r2SCAN with HSE06 band edges gives Pt replacing Zr (Pt(Zr)) in t-ZrO2 (Δμi = 0 for all elements, relative to the elemental phases) (remark: not checked against measurements) a formation energy with Fermi level in mid gap of 10.83 eV and a most stable charge with Fermi level in mid gap of 0.00 e.
HSE gives an interstitial H atom (H(i)) in AlSb (Δμi = 0 for all elements, relative to the elemental phases) (remark: not checked against measurements) a formation energy with Fermi level in mid gap of 1.09 eV, a most stable charge with Fermi level in mid gap of -1 e, a formation energy with Fermi level at valence band top (charge +1) of 0.67 eV and a formation energy with Fermi level at valence band top (charge -1) of 1.97 eV.
rev-vdW-DF2 with HSE06 band edges predicts that Ga replacing Cu (Ga(Cu)) in Cu2O (Pn-3m, No. 224) (Δμi = 0 for all elements, relative to the elemental phases) (remark: not checked against measurements) has a formation energy with Fermi level in mid gap of -0.02 eV and a most stable charge with Fermi level in mid gap of 0.00 e.
rev-vdW-DF2 with HSE06 band edges predicts that In replacing Al (In(Al)) in Al7BN8 (Cm, No. 8) (ordered alloy, 4b site with 4 N nearest neighbors at an average distance of 1.90 Å, chemical potentials set to those of the pure elements) (remark: not checked against measurements) has a formation energy with Fermi level in mid gap of 3.74 eV and a most stable charge with Fermi level in mid gap of 0.00 e.
rev-vdW-DF2 with HSE06 band edges gives an interstitial Al atom (Al(i)) in In4AsP3 (P-43m, No. 215) (ordered alloy, chemical potentials referenced to the elemental phases) (remark: a lower state may be missing; not checked against measurements) a formation energy with Fermi level in mid gap of 1.57 eV and a most stable charge with Fermi level in mid gap of 2 e.
rev-vdW-DF2 with HSE06 band edges predicts that N on O's site in ferroelectric LiNbO3 (R3c) (with the pure elements as reservoirs) (remark: not checked against measurements) has a formation energy with Fermi level in mid gap of 4.76 eV and a most stable charge with Fermi level in mid gap of -1 e.
r2SCAN+rVV10 with HSE06 band edges predicts that Al on Ga's site in zinc-blende GaSb (F-43m) (with the pure elements as reservoirs) (remark: an unsure finite-size correction; not checked against measurements) has a formation energy with Fermi level in mid gap of -0.03 eV and a most stable charge with Fermi level in mid gap of 0.00 e.
r2SCAN with HSE06 band edges predicts that an interstitial Li atom (Li(i)) in AlN (Δμi = 0 for all elements, relative to the elemental phases) (remark: a lower state may be missing; not checked against measurements) has a formation energy with Fermi level in mid gap of 1.33 eV and a most stable charge with Fermi level in mid gap of 1 e.
r2SCAN with HSE06 band edges gives an interstitial B atom (B(i)) in YAG (Y3Al5O12) (Δμi = 0 for all elements, relative to the elemental phases) (remark: a lower state may be missing; an unsure finite-size correction; not checked against measurements) a formation energy with Fermi level in mid gap of 1.21 eV and a most stable charge with Fermi level in mid gap of 3 e.
r2SCAN+rVV10 with HSE06 band edges predicts that Zn replacing Ge (Zn(Ge)) in alpha-GeSe (Δμi = 0 for all elements, relative to the elemental phases) (remark: not checked against measurements) has a formation energy with Fermi level in mid gap of -0.41 eV and a most stable charge with Fermi level in mid gap of 0.00 e.
r2SCAN+rVV10 with HSE06 band edges gives Zn replacing Cd (Zn(Cd)) in hexagonal CdSe (Δμi = 0 for all elements, relative to the elemental phases) (remark: not checked against measurements) a formation energy with Fermi level in mid gap of -0.10 eV and a most stable charge with Fermi level in mid gap of 0.00 e.
r2SCAN with HSE06 band edges gives Ta on Dy's site in Dy2O3 (Ia-3) (on the 24d site with 6 O neighbours at a mean 2.28 Å, with the pure elements as reservoirs) (remark: the guest's 4f shell is frozen; not checked against measurements) a formation energy with Fermi level in mid gap of 0.54 eV and a most stable charge with Fermi level in mid gap of 2 e.
rev-vdW-DF2 with HSE06 band edges gives C replacing Al (C(Al)) in InAl7N8 (Cm, No. 8) (ordered alloy, 4b site with 4 N nearest neighbors at an average distance of 1.89 Å, chemical potentials set to those of the pure elements) (remark: not checked against measurements) a formation energy with Fermi level in mid gap of 5.90 eV and a most stable charge with Fermi level in mid gap of 1 e.
r2SCAN with HSE06 band edges predicts that P replacing N (P(N)) in beta-Si3N4 (at the 6h Wyckoff position, 3-fold Si coordination averaging 1.74 Å, pure elements as reservoirs) (remark: not converged with the cell's size; not checked against measurements) has a formation energy with Fermi level in mid gap of 5.03 eV and a most stable charge with Fermi level in mid gap of 0.00 e.
HSE predicts that a substitutional S impurity (S(Si)) in Si (Δμi = 0 for all elements, relative to the elemental phases) (remark: not checked against measurements) has a formation energy with Fermi level in mid gap of 1.35 eV, a most stable charge with Fermi level in mid gap of 1 e, a formation energy with Fermi level at valence band top (charge +2) of 0.32 eV, a formation energy with Fermi level at valence band top (charge +1) of 0.78 eV and a formation energy with Fermi level at valence band top (charge 0) of 1.61 eV.
HSE predicts that interstitial Fe in monoclinic HfO2 (P21/c) (with the pure elements as reservoirs) (remark: a lower state may be missing; a hybrid suits this metal reservoir poorly; not checked against measurements) has a formation energy with Fermi level in mid gap of 1.73 eV, a most stable charge with Fermi level in mid gap of 2 e, a formation energy with Fermi level at valence band top (charge +4) of -5.81 eV, a formation energy with Fermi level at valence band top (charge +3) of -5.68 eV, a formation energy with Fermi level at valence band top (charge +2) of -3.96 eV and a formation energy with Fermi level at valence band top (charge +1) of -0.50 eV.
r2SCAN with HSE06 band edges gives Nb replacing W (Nb(W)) in WO3 (P21/c, No. 14) (Δμi = 0 for all elements, relative to the elemental phases) (remark: not checked against measurements) a formation energy with Fermi level in mid gap of -0.33 eV and a most stable charge with Fermi level in mid gap of -1 e.
HSE gives an interstitial W atom (W(i)) in Ge (Δμi = 0 for all elements, relative to the elemental phases) (remark: an unsure finite-size correction; a lower state may be missing; a hybrid suits this metal reservoir poorly; not checked against measurements) a formation energy with Fermi level in mid gap of 5.25 eV, a most stable charge with Fermi level in mid gap of 1 e, a formation energy with Fermi level at valence band top (charge +1) of 4.87 eV and a formation energy with Fermi level at valence band top (charge 0) of 5.33 eV.
r2SCAN+rVV10 with HSE06 band edges gives an interstitial Al atom (Al(i)) in molybdenite (MoS2) (P63/mmc, No. 194) (Δμi = 0 for all elements, relative to the elemental phases) (remark: a lower state may be missing; not checked against measurements) a formation energy with Fermi level in mid gap of 1.23 eV and a most stable charge with Fermi level in mid gap of 1 e.
rev-vdW-DF2 with HSE06 band edges predicts that Ti on Sc's site in cubic Sc2O3 (Ia-3) (on the 8a site with 6 O neighbours at a mean 2.12 Å, with the pure elements as reservoirs) (remark: not checked against measurements) has a formation energy with Fermi level in mid gap of 0.95 eV and a most stable charge with Fermi level in mid gap of 1 e.
rev-vdW-DF2 with HSE06 band edges gives a substitutional S impurity (S(Te)) in Te-I (Δμi = 0 for all elements, relative to the elemental phases) (remark: an unsure finite-size correction; not checked against measurements) a formation energy with Fermi level in mid gap of 0.20 eV and a most stable charge with Fermi level in mid gap of 0.00 e.
HSE gives F replacing O (F(O)) in α-quartz SiO2 (P3221, No. 154) (Δμi = 0 for all elements, relative to the elemental phases) (remark: not checked against measurements) a formation energy with Fermi level in mid gap of 1.29 eV, a most stable charge with Fermi level in mid gap of 1 e, a formation energy with Fermi level at valence band top (charge +1) of -2.62 eV and a formation energy with Fermi level at valence band top (charge -1) of 7.83 eV.
rev-vdW-DF2 with HSE06 band edges gives Ti replacing Al (Ti(Al)) in CuAu-I GaAlAs2 (ordered alloy, chemical potentials referenced to the elemental phases) (remark: not checked against measurements) a formation energy with Fermi level in mid gap of 1.07 eV and a most stable charge with Fermi level in mid gap of 0.00 e.
HSE predicts that an interstitial Mn atom (Mn(i)) in sinoite (Si2ON2) (Δμi = 0 for all elements, relative to the elemental phases) (remark: a lower state may be missing; a hybrid suits this metal reservoir poorly; not checked against measurements) has a formation energy with Fermi level in mid gap of 2.17 eV, a most stable charge with Fermi level in mid gap of 2 e, a formation energy with Fermi level at valence band top (charge +2) of -4.42 eV, a formation energy with Fermi level at valence band top (charge +1) of -0.90 eV, a formation energy with Fermi level at valence band top (charge -1) of 8.65 eV and a formation energy with Fermi level at valence band top (charge -3) of 21.22 eV.